HSE06 predicts that Zr on Zn's site in zinc-blende ZnSe (space group F-43m) (with the pure elements as reservoirs) (remark: a hybrid suits this metal reservoir poorly; not checked against measurements) has a formation energy ΔE_f with the Fermi level at the center of the bandgap of 0.14 eV, an equilibrium charge state for a mid-gap Fermi level of 2 e, a formation energy (charge +2, Fermi level at VBM) of -2.28 eV, a formation energy (charge +1, Fermi level at VBM) of -0.97 eV and a formation energy (charge 0, Fermi level at VBM) of 1.25 eV.
rev-vdW-DF2 predicts that the reaction Rh(Me-amd)* + H* → Rh* + HMe-amd* on Si-terminated MnP-type RhSi(011) (axes b < a < c) (HMe-amd: N,N'-dimethylacetamidine, Me-amd: N,N'-dimethylacetamidinate) (remark: this method puts whole depositions too far uphill) has a reaction energy for separately adsorbed reactants and products of 0.44 eV.
HSE06 + Boltzmann transport with a constant relaxation time predicts that hcp Mg (space group P63/mmc) (r2SCAN structure) (remark: the same calculation in r2SCAN missed its lab check on Hall coefficients for a constant mean free path; a component's sign depends on the scattering that is assumed) has an ordinary low-field Hall coefficient R_H for B ∥ a at 295 K (negative for electrons) of -0.150 ×10⁻¹⁰ m³/C, a low-field ordinary Hall coeff. (295 K, B ∥ c, n-type negative) of -0.877 ×10⁻¹⁰ m³/C and an orientationally averaged weak-field ordinary Hall coefficient at 295 K of -0.392 ×10⁻¹⁰ m³/C.
rev-vdW-DF2//r2SCAN+rVV10 predicts that the removal of one surface atom as TiF4(g) on rearranged form of fluorinated rutile TiO2(110), with terminal F and bridging F, after replacing 0.9 O per nm² by 2 F each (1.15 nm² cell) (remark: not checked against measurements; an upper bound; sensitive to the slab's thickness) has an energy cost of removal at the easiest site found, with any ligands abstracted from the surface of 2.28 eV.
r2SCAN+rVV10//rev-vdW-DF2 gives the reaction H2O* + I* → HI* + OH* on Ni-terminated δ-Ni2Si(100) (axes b < a < c) (remark: the same calculation in rev-vdW-DF2 missed its lab check) an E_act vs. separately adsorbed reactants of 1.36 eV.
LC-ωPBE-D3(BJ)/SMD//B3LYP-D4 gives the oxidation of the Ge–H bond in the germanium cluster model GeH(GeH3)(OH)-H by HO2⁻ in water (3 further explicit waters, etchant at 1 mol/L, multistep oxidation) (remark: this method missed its lab check; the change with temperature is unreliable; ωB97M-V's barriers for Ge and SiGe are far above those from measured etch rates) a log10 of the per-bond transition state theory rate in s⁻¹ at 80 °C in 1 M etchant of -8.7.
B3LYP-D4/C-PCM predicts that the intermediate in the aqueous cleavage of the Si-Si bond of SiH-Si across the dimer of a nine-atom cage cut from Si(100) and capped with H (a cluster model of silicon) by HF (3 further explicit waters, etchant at 1 mol/L, direct path with no adduct; at this point: with the bond broken and a new group on the center) has an internuclear distance of the scissile Si–Si bond to the leaving group of 4.968 Å, a length of the new Si-F bond of 1.665 Å and a new bond–leaving group bond angle of 113 degrees.
a collision-limit estimate on ωB97M(2)//PBE0-D3(BJ) predicts that the gas-phase reaction Pd(PF3)2 → Pd(PF3) + PF3 (remark: not checked against measurements) has a maximum possible log10 k∞ at 200 °C, k∞ in s⁻¹ of 3.4, a maximum possible log10 k∞ at 300 °C, k∞ in s⁻¹ of 5.9 and a maximum possible log10 k∞ at 400 °C, k∞ in s⁻¹ of 7.6.
optB88-vdW//rev-vdW-DF2 gives the elementary step Al(C2H5)F* + * → Al(C2H5)* + F* on Al3Ti(110) with Al termination (remark: this method puts whole depositions too far uphill) a reaction energy for separately adsorbed reactants and products of 0.47 eV.
r2SCAN+rVV10 gives tricarbonyl(cycloheptatriene)molybdenum adsorbed on model SiOCH: methylated a-SiO2, 2.8 Si-CH3 nm⁻², 1.4 OH nm⁻² (1.45 nm² cell) (remark: one patch of a glass that a learned potential made; the slab may have a lower form) an adsorption-induced change in cell dipole moment, positive with the positive end outward of -0.42 e Å, a zero-point correction to the adsorption energy, ΔE_ZPE of 0.04 eV and an entropy of adsorption in the harmonic approximation at 250 °C and 1 bar of -203 J/(mol K).
rev-vdW-DF2 predicts that Ru/WC(0001) (W-terminated, clean), single adatom (remark: the same calculation in r2SCAN+rVV10 missed its lab check on barriers) has an E_a for hopping along the fast-diffusion direction of 0.673 eV.
HSE06 predicts that the O–H complex (O_C–H_i) in zinc-blende SiC (in its lowest form at each charge) (remark: the pair may not be bound; not checked against measurements) has a charge-state transition level (3+/1+) referenced to the VBM of 0.42 eV, a rate of change with pressure of E_T − E_V for the (+3/+1) level of 8 meV/GPa and a d[E_C − ε(+3/+1)]/dP of -10 meV/GPa.
r2SCAN+rVV10 gives the reaction O-H* + O-Hf(NMe2)3* → (O)2Hf(NMe2)2* + HNMe2 (later ligand exchange; following O-H* + Hf(NMe2)4 → O-Hf(NMe2)3* + HNMe2; the grafted Hf is bonded to one O and one OH of the surface) on OH-terminated amorphous InGaZnO4 (6.9 OH/nm²) (1.16 nm² cell) (remark: this method missed its lab check on barriers; a lower path may exist; may be largely strain; one patch of a glass that a learned potential made) an activation barrier relative to an intermediate of 0.21 eV.
r2SCAN-D4/SMD//B3LYP-D4 with 12 explicit outer waters gives the aqueous equilibrium [Ru(SO4)(H2O)5]⁺ + SO4²⁻ ⇌ [Ru(SO4)2(H2O)4]⁻ + H2O (ligand, in any protonation state: sulfate) (remark: the same calculation in ωB97M-V/SMD missed its lab check; the method's mean absolute error on like measurements is 1.9 log units; a structure keeps a stray imaginary mode) a base-10 logarithm of the binding constant K at 25 °C of 4.8.
HSE06 ΔSCF predicts that an O atom (bonded to 1 Al at 1.82 Å, 1 Ga at 1.91 Å and 1 In at 2.25 Å; 0.8 Å into the amorphous Al2O3 from the interface) in a stack of Al2O3/cation-terminated In0.5Ga0.5As(001) (remark: atoms' shifts narrowly missed their lab check; one small model of the interface; the alloy is an ordered stand-in) has a ΔBE(O 1s) vs. the amorphous Al2O3 interior mean of -0.42 eV.
r2SCAN+rVV10 predicts that H2O adsorbed on hydroxylated bixbyite Y2O3(111), with 3.1 bridging OH per nm² (coverage 0.52 per nm², intact) (remark: at best metastable, as a reacted form is lower in r2SCAN+rVV10; a bond of the surface opens) has a net QTAIM charge of the adsorbate of -0.04 e and a vacuum level shift upon adsorption of 0.05 eV.
r2SCAN+rVV10//rev-vdW-DF2 gives conversion of one MoCl4(g) with 2 HCOOH(g) to Mo(s), releasing 2 CO2(g) and 4 HCl(g) (remark: this method missed its lab check, putting depositions too far uphill) a ΔE_el for the reaction of 0.97 eV, a free energy of reaction, ΔG_r, at 200 °C and a partial pressure of 1 bar for each gas of -1.02 eV, a free energy of reaction, ΔG_r, at 300 °C and a partial pressure of 1 bar for each gas of -1.37 eV and a free energy of reaction, ΔG_r, at 400 °C and a partial pressure of 1 bar for each gas of -1.71 eV.
r2SCAN on HSE06 geometries predicts that N-site C (C_N) in cubic BN (charge 0, spin 1/2, about C3v symmetry, nucleus: B with 4 N at 1.56 Å, 3.88 Å from the atom with the most spin, mean of 3 alike) has a nuclear quadrupole coupling constant of ¹¹B of -0.10 MHz and a local spin population from Voronoi analysis of 0.004 electrons.
optB88-vdW//rev-vdW-DF2 predicts that the elementary step C2H5* → CH3CH* + H* on the N-terminated (10-11) surface of ε-phase TaN (remark: the same calculation in rev-vdW-DF2 missed its lab check) has an activation barrier relative to the adsorbed reactant of 0.78 eV.
HSE06//r2SCAN+rVV10 gives the reaction HCl(g) → HCl(surface, split or whole) on initially bare rutile SnO2(110), after adsorbing 0.8 HCl per nm² (1.29 nm² cell) (remark: not checked against measurements; sensitive to the slab's thickness) a mean ΔE_rxn from zero up to this coverage of -2.16 eV.
r2SCAN+rVV10 gives single Zr atom on freestanding graphene with a H-terminated four-atom hole (one C and its three neighbours), one H on each of 6 rim atoms (at its deepest site) a perpendicular distance from the mid-plane of the sheet of 0.07 Å, a Bader effective charge of Zr, positive for electron loss of 1.44 e, a local magnetic moment on the Zr atom from Hirshfeld partitioning of 0.14 Bohr magnetons, a net magnetic moment (spin) of 0 Bohr magnetons, a minimum Zr–H distance of 2.12 Å and a minimum Zr–C distance of 2.24 Å.
r2SCAN predicts that cleavage through a sheet of Mg on Al sites in the (111) plane of Al (space group Fm-3m) (3.63 Mg per nm² or 1 per 4 primitive cells of the plane, neutral cell, cut between atomic planes 2.30 Å apart) has a cohesive stress at a rigid separation of 0.25 Å of 10.0 GPa, a cohesive stress at a rigid separation of 0.45 Å of 12.4 GPa, a cohesive stress at a rigid separation of 0.49 Å of 12.4 GPa, a cohesive stress at a rigid separation of 0.65 Å of 11.8 GPa, a cohesive stress at a rigid separation of 0.9 Å of 9.59 GPa and a cohesive stress at a rigid separation of 1.4 Å of 5.51 GPa.
PBEsol gives a cluster of 3 Al atoms on the clean β-Mo2N(001) surface (lowest flat-lying form) a shortest Al-Al internuclear distance in the cluster of 2.89 Å, a minimum distance to surface N atoms of 1.93 Å, a Q_Bader of the cluster of 1.81 e, a net spin magnetization of the cluster by Hirshfeld partitioning of 0.0 Bohr magnetons and an E_adh, frozen free-cluster reference (positive = bound) of 9.20 eV.
ωB97M-V//ωB97X-D3(BJ) predicts that dissociative ionization of gaseous BH2(OH) by electron impact to give BH2 + OH⁺ + 2 e⁻ (remark: not checked against measurements) has a thermodynamic energy threshold E_thr at 0 K of 19.50 eV.